{"formula": "YZr2B6", "sg": "P6/mmm", "xc": "r²SCAN", "incompressibility [GPa]": 215}
{"formula": "NaThAgAs2", "sg": "P3m1", "xc": "r²SCAN", "volume per atom [Å^3/atom]": 25}
{"formula": "Ba3Zn2Ga4", "sg": "P-62m, no. 189", "xc": "r²SCAN", "crystallographic density Dx [g/cm^3]": 5.28, "energy relative to competing phases [meV atom⁻¹]": 28, "cohesive energy [eV/atom]": 2.71, "total DOS at the Fermi energy [per eV per atom]": 0.43}
{"formula": "AlVO2(OH)2", "sg": "C2/m, no. 12", "case": "temperature: 300, mass of: Al, mass: 52.0", "xc": "Boltzmann equation in r2SCAN+rVV10, with Al's mass set to 52", "remark": "without scattering by spins", "average lattice thermal conductivity at room temperature (BTE, r2SCAN) with the atomic mass of one element changed [W m⁻¹ K⁻¹]": 46.41, "r2SCAN Boltzmann-transport lattice thermal conductivity κl along the best-conducting direction at room temperature after mass substitution on one element [W m⁻¹ K⁻¹]": 56.65, "minimum over directions of the lattice thermal conductivity κl at room temperature from r2SCAN Boltzmann transport with mass substitution on one element [W m⁻¹ K⁻¹]": 26.76, "r2SCAN-BTE phonon thermal conductivity anisotropy factor (highest/lowest direction) at room temperature after changing the atomic mass of one element": 2.12, "mean phonon thermal conductivity of the isotopically pure crystal at room temperature from the Boltzmann transport equation in r2SCAN, with the mass of one element altered [W m⁻¹ K⁻¹]": 46.47, "BTE-calculated LTC along the a axis at room temperature using r2SCAN with one element assigned a different mass [W m⁻¹ K⁻¹]": 27.83}
{"formula": "SnSbTe", "sg": "P4/nmm, no. 129", "xc": "r2SCAN+rVV10", "width of the photon-energy interval showing hyperbolic behaviour [eV]": 0.00, "C*": 1, "L*": 91, "color coordinate a*": 1, "b* value": 1, "minimum plasma energy over polarizations [eV]": 4.64}
{"formula": "tetragonal Mn2B", "sg": "I4/mcm", "case": "double counting: fixed, bands: r2scan, kelvin: 600", "xc": "r2SCAN+DMFT at 600 K with a fixed double counting", "sensitivity of the electrical resistivity to a factor-of-ten decrease in the assumed scattering rate [%]": 65}
{"formula": "Mg2ZnN2", "sg": "P63/mmc", "case": "temperature: 300, grain: 20", "xc": "r²SCAN", "κph ∥ c (300 K, BTE, r2SCAN) [W m⁻¹ K⁻¹]": 11.31}
{"formula": "CoCu3Al6", "sg": "P-3m1", "xc": "r²SCAN", "formation energy [eV/atom]": -0.3}
{"formula": "LaMg2NbN4", "sg": "P3_121, no. 152", "xc": "a fit to the RPA's screening (on r2SCAN's bands)", "inverse screening length [Å⁻¹]": 1.33}
{"formula": "Sr2LaTi3O9", "sg": "P-3c1, no. 165", "xc": "r²SCAN", "calculated bandgap energy [eV]": 0.0}
{"formula": "PtGeTe", "sg": "P213", "case": "carriers: electrons", "xc": "HSE", "HSE06 minimum same-k energy spacing from the lowest conduction band to the next near the conduction band minimum (up to 5 eV) [eV]": 0.00, "limited electron density-of-states effective mass (HSE06) [m0]": 1.37}
{"formula": "Li5Ni4GaTi2O12", "sg": "C2, no. 5", "xc": "r²SCAN", "volume per atom [Å^3/atom]": 9}
{"formula": "Hf2(CN2)F6", "sg": "Cmmm, no. 65", "xc": "r2SCANh", "volume per atom [Å^3/atom]": 17}
{"formula": "NiPtS2", "sg": "P42/m", "xc": "Boltzmann equation in r2SCAN", "fractional contribution of intermode tunnelling to κph at room temperature from the phonon Boltzmann equation in r2SCAN [%]": 0.53, "κL anisotropy (max/min) at room temperature from the r²SCAN phonon BTE": 1.26, "lattice thermal conductivity along the least conductive direction at room temperature (BTE, r2SCAN) [W m⁻¹ K⁻¹]": 21.55, "r2SCAN Boltzmann-equation mean phonon linewidth relative to frequency at room temperature [%]": 0.34, "orientationally averaged κ_lat at room temperature from r2SCAN [W m⁻¹ K⁻¹]": 23.4}
{"formula": "VGe", "sg": "P2_13, no. 198", "xc": "r²SCAN", "magnetic moment [Bohr magnetons per atom]": 0.0}
{"formula": "RaNbO3", "sg": "Pm-3m", "xc": "HSE", "maximum local magnetic moment [μB]": 0.13, "saturation magnetisation μ_0M_s [T]": 0.04}
{"formula": "InSbOS2", "sg": "Pnma, no. 62", "xc": "r2SCAN+rVV10", "crystallographic density Dx [g/cm^3]": 4.87, "energy relative to competing phases [meV atom⁻¹]": 118, "cohesive energy [eV/atom]": 3.68}
{"formula": "FrPaO3", "sg": "Pm-3m, no. 221", "xc": "r²SCAN", "formation energy [eV/atom]": -3.2}
{"formula": "GaGeSi3As", "sg": "P2_12_12_1, no. 19", "xc": "r2SCANh", "remark": "without LO-TO splitting", "top zone-centre optical mode [cm^-1]": 493}
{"formula": "ScAlCO", "sg": "P-3m1, no. 164", "xc": "HSE06 with spin-orbit coupling where it matters, over all directions", "electron effective mass [m0]": 0.57}
{"formula": "LaGaN2", "sg": "I-42d, no. 122", "xc": "r²SCAN", "optical permittivity ε_opt": 7.44, "lowest zone-centre optical mode frequency [cm^-1]": 129, "highest phonon frequency at Γ with the non-analytical term correction [cm^-1]": 662, "mean wavenumber of the polar vibrational modes [cm^-1]": 194}
{"formula": "BaCaTaN3", "sg": "Cc, no. 9", "xc": "r²SCAN", "formation energy [eV/atom]": -1.4}
{"formula": "Li2Sr2Ca2Ge2Te4Se3", "sg": "R-3m", "xc": "r2SCAN+rVV10", "shear elastic modulus [GPa]": 29, "Young modulus [GPa]": 71}
{"formula": "vanadium difluoride", "sg": "Pmn2_1, no. 31", "xc": "r2SCAN+U", "remark": "the magnetic order is undecided", "maximum local magnetic moment [μB]": 2.27, "saturation magnetisation μ_0M_s [T]": 0.00, "energy of the lowest non-ferromagnetic order relative to the ferromagnetic state [meV per magnetic atom]": -5}
{"formula": "LiMg6B2", "sg": "P3m1", "xc": "GGA-PBEsol", "crystallographic density Dx [g/cm^3]": 1.85, "energy relative to competing phases [meV atom⁻¹]": 59, "total DOS at the Fermi energy [per eV per atom]": 0.35}
{"formula": "Cs3WMoN5(11-20) surface", "sg": "R3c, no. 161", "xc": "r²SCAN", "E_vac − EF [eV]": 3.1}
{"formula": "Ca2MgGe2", "sg": "P4/mbm, no. 127", "xc": "r²SCAN", "formation energy [eV/atom]": -0.6}
{"formula": "Ti4N3", "sg": "R-3m, no. 166", "xc": "r²SCAN", "relative spread of the superconducting gap over the Fermi surface (r2SCAN, with any SOC correction) [%]": 52, "intrinsic London penetration depth from r²SCAN, with any correction for spin-orbit coupling [nm]": 66, "intrinsic coherence length ξ0 (r²SCAN, SOC-corrected where applicable) [nm]": 124, "product λ⟨ω²⟩ of EPC constant and mean square phonon frequency in r2SCAN, with any SOC correction [meV²]": 942, "logarithmic average phonon frequency ω_log [meV]": 35.2}
{"formula": "Pa3Tc2CoSn3", "sg": "P-62m, no. 189", "xc": "r²SCAN", "Fermi speed [10⁵ m/s]": 2.39}
{"formula": "HgGeSe", "sg": "P2_1/m, no. 11", "xc": "r2SCAN+rVV10", "calculated bandgap energy [eV]": 0.0}
{"formula": "Cu3In2CmO6", "sg": "C2/m, no. 12", "xc": "r2SCAN+U", "incompressibility [GPa]": 128}
{"formula": "LiAuGa2Te4", "sg": "I-4, no. 82", "xc": "phonons at Γ and the response to a field (r2SCAN+rVV10)", "total (electronic + ionic) dielectric constant passed to AMSET": 12.3, "effective polar phonon energy [meV]": 16}